First-principles data

With DFT (r2SCAN), we obtain for NbTeSe (R3m) a ρ_calc of 6.38 g/cc, a formation energy with respect to competing phases of 11 meV/atom, a cohesive energy of the solid of 4.51 eV atom⁻¹ and a DOS at the Fermi level of 0.38 per eV per atom.
With r2SCAN with independent particles and G0W0's gap, at long wavelengths, we obtain for Sr2TmNbO6 (Imm2) (gap: G0W0, wavelength: 193, thickness: 500) a zero-frequency IPA refractive index n(0) of 1.95 and an independent-particle birefringence Δn in the long-wavelength limit of 0.004.